Simulation summary

At the r2SCAN molecular dynamics level, a primary Si recoil in cubic silicon (#227) (PKA coordinated by 4 Si, 144-atom supercell, 0 K, recoil direction [-0.6 1 -0.49], 18° from the direction to a bonded neighbor, impact parameter 0.7 Å with the Si atom 2.2 Å ahead, single trajectory, PKA energy 14.3 eV) shows an elapsed time t at peak PE of 83.8 fs, a distance between the recoiling atom and its original site at the time of maximum PE of 1.14 angstrom and a d$_{min}$(Si–Si) reached in the cell of 1.67 angstrom. At the r2SCAN molecular dynamics level, a recoiling Ge atom in Ge (Fd-3m) (bonded to 4 Ge, 144-atom cell at 0 K, kicked about 3° off [111], 3° from pointing at a bonded neighbour, on a line that passes 0.1 Å from the Ge atom 2.5 Å ahead, one trajectory after a recoil of 11.9 eV) shows an elapsed time t at peak PE of 174.0 fs, a distance between the recoiling atom and its original site at the time of maximum PE of 0.33 angstrom and a d$_{min}$(Ge–Ge) reached in the cell of 1.74 angstrom.